bare W(110), reaction Hf(NMe2)4 → C8H23HfN4* + H* (by C-H scission; Hf(NMe2)4 = tetrakis(dimethylamido)hafnium) at a full inhibitor layer of p-toluidine (bound by toluidine → C7H8N* + ½ H2; 2.0 per nm²), 1.48 nm² cell by r²SCAN+rVV10 (remark: an unconfirmed saddle; the inhibitors move aside, over an unknown barrier) -> Bader charge of the reacting W atom at the transition state 0.23 e, Bader charge of the reacting C atom at the transition state 0.17 e, Bader charge of the reacting H atom at the transition state -0.21 e